{"formula": "bare Mo(110)", "case": "reaction Ru(tmm)(CO)3 → C7H5O3Ru* + H* (by C-H scission; Ru(tmm)(CO)3 = tricarbonyl(trimethylenemethane)ruthenium) at a full inhibitor layer of aniline (bound by aniline → C6H6N* + ½ H2; 2.6 per nm²), 1.54 nm² cell, gas at 10 Pa", "xc": "transition-state theory on optB88-vdW//r2SCAN+rVV10", "remark": "not checked against measurements; the inhibitors move aside, over an unknown barrier; with estimated vibrations", "log10 of the rate constant of the reaction from the adsorbed state in s⁻¹ (250 °C)": -12.7}
{"formula": "amorphous Al2O3 with 7.2 OH per 100 Å² of surface", "case": "reaction Mo(CO)6 → Mo(CO)5* + CO at a full inhibitor layer of isopropanol (bound by iPrOH + OH* → C3H7O* + H2O; 3.6 per nm²), at a gas pressure of 10 Pa, in a 1.11 nm² simulation cell", "xc": "transition-state theory on optB88-vdW//r2SCAN+rVV10", "remark": "not checked against measurements; a surface atom is drawn up, over an unknown barrier; from a constrained structure, not a true saddle; one patch of a glass that a learned potential made; the slab has a lower form; with estimated vibrations", "log10 of the rate constant of the reaction from the adsorbed state in s⁻¹ (250 °C)": -29.6}
{"formula": "bare Cu(111)", "case": "reaction [C6H6N]* + HfCp(NMe2)3 → NMe2* + [C6H6N]Hf(C5H5)(NMe2)2 (HfCp(NMe2)3 = (cyclopentadienyl)tris(dimethylamido)hafnium) at a full inhibitor layer of aniline (bound by aniline → C6H6N* + ½ H2; 5.4 per nm²), less one molecule per cell,, 1.48 nm² cell, gas at 10 Pa", "xc": "transition-state theory on rev-vdW-DF2//r2SCAN+rVV10", "remark": "not checked against measurements; a higher saddle may lie on the way; a surface atom is drawn up, over an unknown barrier; an inhibitor lifts off the surface, over an unknown barrier; from a constrained structure, not a true saddle; the true top may be higher; with estimated vibrations", "log10 of the rate constant of the reaction from the adsorbed state in s⁻¹ (250 °C)": -13.2}
{"formula": "amorphous Si3N4, surface groups: 4.3 NH2/nm² + 4.3 NH/nm²", "case": "reaction [C5HF6O2]* + MoCl5 → Cl* + [C5HF6O2]MoCl4 at a full inhibitor layer of hexafluoroacetylacetone (enol) (bound by Hhfac + NH2* → C5HO2F6* + NH3; 1.7 per nm²), less one molecule per cell,, at a gas pressure of 10 Pa, in a 1.16 nm² simulation cell", "xc": "transition-state theory on optB88-vdW//r2SCAN+rVV10", "remark": "not checked against measurements; a higher saddle may lie on the way; its edge-sharing tetrahedra may be unusually reactive; one patch of a glass that a learned potential made; other bonds change too; the slab has a lower form; with estimated vibrations", "log10 of the rate constant of the reaction from the adsorbed state in s⁻¹ (400 °C)": -2.6}
{"formula": "amorphous SiO2 with 4.1 OH per 100 Å² of surface", "case": "reaction [C11H19O2]* + Ru(tmm)(CO)3 → [C11H19O2]Ru(tmm)(CO)2* + CO (Ru(tmm)(CO)3 = tricarbonyl(trimethylenemethane)ruthenium) at a full inhibitor layer of 2,2,6,6-tetramethyl-3,5-heptanedione (enol) (bound by Hthd + OH* → C11H19O2* + H2O; 1.4 per nm²), less one molecule per cell,, at a gas pressure of 10 Pa, in a 1.45 nm² simulation cell", "xc": "transition-state theory on HSE06-D3(BJ)//r2SCAN+rVV10", "remark": "not checked against measurements; from a constrained structure, not a true saddle; one patch of a glass that a learned potential made; the slab has a lower form; with estimated vibrations", "log10 of the rate constant of the reaction from the adsorbed state in s⁻¹ (250 °C)": -30.6}
{"formula": "Ru (0001), bare", "case": "reaction [C5H5N]* + Ru(chd)(CO)3 → [C5H5N]Ru(chd)(CO)2* + CO (Ru(chd)(CO)3 = tricarbonyl(1,3-cyclohexadiene)ruthenium) at a full inhibitor layer of pyridine (bound by pyridine → pyridine*; 2.5 per nm²), at a gas pressure of 10 Pa, in a 1.57 nm² simulation cell", "xc": "transition-state theory on rev-vdW-DF2//r2SCAN+rVV10", "remark": "not checked against measurements; with estimated vibrations", "log10 of the rate constant of the reaction from the adsorbed state in s⁻¹ (250 °C)": -5.1}
{"formula": "bare W(110)", "case": "reaction Ru(tmm)(CO)3 → C7H5O3Ru* + H* (by C-H scission; Ru(tmm)(CO)3 = tricarbonyl(trimethylenemethane)ruthenium) at a full inhibitor layer of 3-hexyne (bound by hexyne → C6H9* + ½ H2; 3.4 per nm²), 1.48 nm² cell, gas at 10 Pa", "xc": "transition-state theory on rev-vdW-DF2//r2SCAN+rVV10", "remark": "not checked against measurements; the top may be a constrained point on the way into the layer; with estimated vibrations", "log10 of the rate constant of the reaction from the adsorbed state in s⁻¹ (250 °C)": -17.9}
{"formula": "amorphous HfO2 with 6.7 OH per 100 Å² of surface", "case": "reaction O-H* + Hf(NMe2)4 → O-Hf(NMe2)3* + HNMe2 (Hf(NMe2)4 = tetrakis(dimethylamido)hafnium) at a full inhibitor layer of benzenethiol (bound by PhSH + OH* → C6H5S* + H2O; 4.2 per nm²), at a gas pressure of 10 Pa, in a 1.19 nm² simulation cell", "xc": "transition-state theory on HSE06-D3(BJ)//r2SCAN+rVV10", "remark": "not checked against measurements; from a constrained structure, not a true saddle; one patch of a glass that a learned potential made; with estimated vibrations", "log10 of the rate constant of the reaction from the adsorbed state in s⁻¹ (250 °C)": -20.4}
{"formula": "bare C54-TiSi2(001) slab", "case": "reaction Hacac → C5H7O2* + H* (by C-H scission, with further changes of bonds; Hacac = acetylacetone (enol)), at a gas pressure of 10 Pa, in a 1.57 nm² simulation cell", "xc": "transition-state theory on optB88-vdW//r2SCAN+rVV10", "remark": "r2SCAN+rVV10 missed its lab check on sticking probabilities; the slab has a lower form; with estimated vibrations", "log10 of the rate constant of the reaction from the adsorbed state in s⁻¹ (250 °C)": -0.8}
{"formula": "bare TiN(100)", "case": "reaction MoO2Cl2 → MoO2Cl2* (between the inhibitors) at a full inhibitor layer of butylamine (bound by BuNH2 → C4H10N* + ½ H2; 5.6 per nm²), 1.78 nm² cell, gas at 10 Pa", "xc": "transition-state theory on optB88-vdW//r2SCAN+rVV10", "remark": "not checked against measurements; from a constrained structure, not a true saddle; the top may be a constrained point on the way into the layer; with estimated vibrations", "log10 of the rate constant of the reaction from the adsorbed state in s⁻¹ (400 °C)": 7.5}
{"formula": "amorphous Si2N2O with 1.7 NH2, 3.4 OH and 3.4 NH per nm²", "case": "reaction O-H* + Ru(tmm)(CO)3 → O-Ru(CO)3(tmm·H)* (Ru(tmm)(CO)3 = tricarbonyl(trimethylenemethane)ruthenium) at a full inhibitor layer of (dimethylamino)trimethylsilane (bound by SiMe3(NMe2) + H* → SiC3H9* + C2H7N; 2.5 per nm²), 1.18 nm² cell, gas at 10 Pa", "xc": "transition-state theory on rev-vdW-DF2//r2SCAN+rVV10", "remark": "not checked against measurements; from a constrained structure, not a true saddle; its edge-sharing tetrahedra may be unusually reactive; one patch of a glass that a learned potential made; the slab has a lower form; with estimated vibrations", "log10 of the rate constant of the reaction from the adsorbed state in s⁻¹ (250 °C)": -24.7}
{"formula": "amorphous MoO3 with 4.1 OH/nm² (model of the native oxide on Mo)", "case": "reaction O-[C6H11]* + MoO2Cl2 → O-MoOCl2(O[C6H11])* at a full inhibitor layer of 3-hexyne (bound by hexyne + H* → C6H11*; 2.7 per nm²), at a gas pressure of 10 Pa, in a 1.46 nm² simulation cell", "xc": "transition-state theory on rev-vdW-DF2//r2SCAN+rVV10", "remark": "not checked against measurements; one patch of a glass that a learned potential made; with estimated vibrations", "log10 of the rate constant of the reaction from the adsorbed state in s⁻¹ (400 °C)": 3.0}
{"formula": "amorphous InGaZnO4 with 6.9 OH per nm²", "case": "reaction O-[C3H9Si]* + Hf(NMe2)4 → O-Hf(NMe2)3* + [C3H9Si]NMe2 (Hf(NMe2)4 = tetrakis(dimethylamido)hafnium) at a full inhibitor layer of (dimethylamino)trimethylsilane (bound by SiMe3(NMe2) + H* → SiC3H9* + C2H7N; 3.4 per nm²), less one molecule per cell,, 1.16 nm² cell, gas at 10 Pa", "xc": "transition-state theory on HSE06-D3(BJ)//r2SCAN+rVV10", "remark": "not checked against measurements; one patch of a glass that a learned potential made; the slab has a lower form; with estimated vibrations", "log10 of the rate constant of the reaction from the adsorbed state in s⁻¹ (250 °C)": -18.2}
{"formula": "amorphous WO3 with 4.1 × 10¹⁴ OH/cm² (model of W native oxide)", "case": "reaction MoOF4 → MoOF3* + F*, at a gas pressure of 10 Pa, in a 1.46 nm² simulation cell", "xc": "transition-state theory on rev-vdW-DF2//r2SCAN+rVV10", "remark": "this method missed its lab check on sticking probabilities; one patch of a glass that a learned potential made; other bonds change too; with estimated vibrations", "log10 of the rate constant of the reaction from the adsorbed state in s⁻¹ (250 °C)": 9.0}
{"formula": "amorphous TiO2 with 4.1 OH per 100 Å² of surface", "case": "reaction HfCp(NMe2)3 → Hf(C5H5)(NMe2)2* + NMe2* (HfCp(NMe2)3 = (cyclopentadienyl)tris(dimethylamido)hafnium), at a gas pressure of 10 Pa, in a 1.46 nm² simulation cell", "xc": "transition-state theory on rev-vdW-DF2//r2SCAN+rVV10", "remark": "this method missed its lab check on sticking probabilities; a higher saddle may lie on the way; one patch of a glass that a learned potential made; the adsorbed molecule has a nearly broken bond; with estimated vibrations", "log10 of the rate constant of the reaction from the adsorbed state in s⁻¹ (250 °C)": 12.2}